With PBEsol, we obtain for a (100) film of NiSb2 (about 10 Å thick, with Pb for the outermost Sb) a mean density of states in a window of roughly ±0.2 eV centred on EF of 0.641 states/eV per atom.
Calculations on the (10-10) surface plane of anti-CdI2-type Ti2O (slab thickness = 10.3 Å) with LDA yield a mean density of states in a window of roughly ±0.2 eV centred on EF of 1.146 states/eV per atom.
With PBE, we obtain for a (100)-cut slab of TiSi (thickness ~7 Å, Hf replacing the outermost Ti atoms) a mean density of states in a window of roughly ±0.2 eV centred on EF of 0.567 states/eV per atom.
Calculations on the (0001) surface plane of Ru (slab thickness = 10.6 Å) with PBE yield a mean density of states in a window of roughly ±0.2 eV centred on EF of 1.137 states/eV per atom.
With WC, we obtain for TiNbSi2 (Immm, no. 71) a mean density of states in a window of roughly ±0.2 eV centred on EF of 0.485 states/eV per atom and a mean carrier speed at the Fermi energy of 5.441 10⁵ m/s.
With PBEsol, we obtain for a (001) film of TiC (about 11 Å thick, with Zr for the outermost Ti) a mean density of states in a window of roughly ±0.2 eV centred on EF of 0.225 states/eV per atom.
Calculations on HfTa2C3 (P-3m1, no. 164) with PBE yield a mean density of states in a window of roughly ±0.2 eV centred on EF of 0.261 states/eV per atom.
Calculations on the (0001) surface plane of YGa3 (P63/mmc, no. 194) (slab thickness = 6.8 Å) with PBEsol (remark: doubtful) yield a mean density of states in a window of roughly ±0.2 eV centred on EF of 0.420 states/eV per atom.
With r²SCAN, we obtain for a (10-10)-cut slab of TiS (thickness ~8 Å, O replacing the outermost S atoms) a mean density of states in a window of roughly ±0.2 eV centred on EF of 0.978 states/eV per atom.
Calculations on HfLiGa (P-6m2) with PBEsol yield a mean density of states in a window of roughly ±0.2 eV centred on EF of 0.565 states/eV per atom and a mean carrier speed at the Fermi energy of 3.578 10⁵ m/s.
Calculations on a sheet of NbSSe (Pm) (2 layers) with PBE+D3(BJ) yield a mean density of states in a window of roughly ±0.2 eV centred on EF of 0.777 states/eV per atom.
With PBE, we obtain for the (110) surface plane of bcc Ta (slab thickness = 11.6 Å) a mean density of states in a window of roughly ±0.2 eV centred on EF of 1.361 states/eV per atom.